First-principles data

Compound; Symmetry; System; Theory; Remark; Result
monoclinic HfO2; P21/c; Lu on Hf's site next to a vacancy of O, on the O site with 3 Hf neighbours at a mean 2.08 Å, net spin 1 μB at charge 0 and 0 μB at charge -1; DD-r2SCAN; "the host also self-traps holes; such values missed their lab check"; "vertical emission energy for radiative hole capture at charge state -1 4.04 eV; vertical photoionisation energy for hole release from charge state 0 6.00 eV"
CaO:Sr (rock salt, 2 Sr_Ca in 16 f.u.); -; one quasi-random cell, stress-free, space group Fmmm, pseudocubic axes a ≤ b ≤ c; GGA-PBEsol; the same calculation in r2SCAN+rVV10 missed its lab check; "soft-mode frequency ω_s in the a direction 236 cm⁻¹; frequency of the soft mode polarized along b 236 cm⁻¹; polar soft-mode frequency ω_SM along c 236 cm⁻¹; fractional soft-mode contribution to ε_ion along a 0.36; b-axis soft-mode contribution normalized to the b-axis ionic dielectric constant 0.36; soft-mode fraction of the ionic dielectric tensor component ε_ion,cc 0.73"
one Ne atom on free-standing monolayer 1H-WS2 with a vacancy of one W and three of its S neighbours (cut from the upper face); -; at its physisorption minimum on the upper side; r2SCAN+rVV10; the defect has reconstructed, with an atom moved to another site; "height above the sheet's mid-plane 3.25 Å; in-plane offset d_∥ relative to the defect center 1.15 Å; partial charge on Ne (Bader) -0.01 e; minimum interatomic distance d_min between guest neon and the sheet's sulfur 3.38 Å; minimum interatomic distance d_min between guest neon and the sheet's tungsten 4.11 Å; largest sheet-atom displacement 0.01 Å"
the aqueous conversion of [Sn(C6H4O2)(OH)3(H2O)]⁻ (octahedral, singlet, ligand bound by 2 phenolic O) to [Sn(C6H4O2)(OH)3]⁻ (trigonal bipyramidal, singlet, ligand bound by 2 phenolic O); -; "balanced by liquid water; ligand, in any protonation state: catecholate"; r2SCAN-D4/SMD//B3LYP-D4 with no outer waters; not checked against measurements; ΔG°(25 °C) 6.5 kJ mol⁻¹
rutile GeO2; P42/mnm; Mn on Ge's site, charge 0, spin 3/2, about D2h symmetry, nucleus: O with 2 Ge at 1.87 to 1.91 Å and 1 Mn at 1.88 Å, 1.88 Å from the atom with the most spin, mean of 4 alike; r2SCAN on HSE06 geometries; in a test radical the isotropic part was over 25% off the all-electron value; "isotropic part of the ¹⁷O hyperfine tensor -1.16 MHz; ¹⁷O dipolar hyperfine coupling T (A∥ = a_iso + 2T) -3.14 MHz"
ZrSiO4; I41/amd; La on Zr's site next to interstitial H, charge +2, spin 1, about C1 symmetry, nucleus: La with 8 O at 2.32 to 2.48 Å and 1 H at 2.67 Å, part of the defect, 4.73 Å from the atom with the most spin; PBEsol on HSE06 geometries; the defect's images may have set the spin's place; atomic spin population (Voronoi partitioning) 0.018 electrons
α-cristobalite SiO2(101) with 4.9 single silanols per nm²; -; band of the O-H stretch of OH bonded to Si (one mode per cell) at the reacting site after the step O-H* + SiMe3(OEt) → O-SiMe2(OEt)* + CH4, 1.6 nm² cell; rev-vdW-DF2; the product may have lower forms; mean length of the bonds involved in the stretch 0.974 Å
hydroxylated β-Ga₂O₃(010) (5.8 terminal OH/nm², 5.8 bridging OH/nm²); -; "Zn atom (in HOZn; bonded to O, and to 3 O of the surface) of the adsorbed product of the step O-ZnEt* + H2O → O-Zn(OH)* + C2H6 (earlier: ZnEt2 binds at O-H and loses Et as C2H6), at a coverage of 0.73/nm²"; r2SCAN ΔSCF on r2SCAN+rVV10 geometries; "its lab check passed, but had no case like this; its calibration, in a metal, may not carry over; the product may have lower forms"; BE(Zn 2p3/2) relative to E_vac of the surface prior to adsorption (single-line experimental calibration) 1027.21 eV